Computed values

hexagonal BaNiCuSi in No. 186; DFT (PBEsol); lowest optical phonon at the zone centre (negative if imaginary) 37.94 cm⁻¹; resistivity from phonons at 300 K (in the basal plane) 13.73 μΩ cm; resistivity from phonons at 300 K (along c) 144.5 μΩ cm; electron-phonon coupling constant λ 0.371; electrons' mean free path at 300 K 7.038 nm
orthorhombic Ca₂PtO₄ in No. 55; DFT (PBEsol); lowest optical phonon at the zone centre (negative if imaginary) 95.37 cm⁻¹; mean electronic relative permittivity 5.245; long-wavelength refractive index (mean over directions) 2.290
orthorhombic Mg₃ZnCd in No. 44, at 1.5 GPa; r2SCAN meta-GGA; lowest optical phonon at the zone centre (negative if imaginary) 39.50 cm⁻¹
tetragonal SrCa₂NAs in No. 123, constrained to the SrCa₂NSb lattice; r2SCAN meta-GGA; lowest optical phonon at the zone centre (negative if imaginary) -34.54 cm⁻¹
rhombohedral In₅AsSb₄ in No. 160; DFT (PBEsol); lowest optical phonon at the zone centre (negative if imaginary) 24.93 cm⁻¹
Mn3Si2Al in Cmmm, on the lattice of Mn3Ga2Al; HSE06 hybrid DFT (remark: doubtful); lowest optical phonon at the zone centre (negative if imaginary) 107.1 cm⁻¹
cubic V₃In in No. 223; MACE-MPA-0 (machine-learned potential); lowest optical phonon at the zone centre (negative if imaginary) 48.61 cm⁻¹
SrCaMg4Ga2Sn2 in Amm2; r2SCAN meta-GGA; lowest optical phonon at the zone centre (negative if imaginary) 75.07 cm⁻¹
rhombohedral TlFeB₂O₆ in No. 148, constrained to the InFeB₂O₆ lattice; PET-OMat-S (machine-learned potential); lowest optical phonon at the zone centre (negative if imaginary) 137.0 cm⁻¹
antiperovskite Co₄N, uniaxial [111] strain of -2%; r2SCAN meta-GGA; lowest optical phonon at the zone centre (negative if imaginary) 126.3 cm⁻¹
rhombohedral PdPt₂Bi₂ in No. 166, (0001) biaxial strain, ε = -1%; DFT (PBEsol); lowest optical phonon at the zone centre (negative if imaginary) 82.62 cm⁻¹
trigonal LaAu₂ZnAl₂ in No. 164; SevenNet-0 (machine-learned potential); lowest optical phonon at the zone centre (negative if imaginary) 38.09 cm⁻¹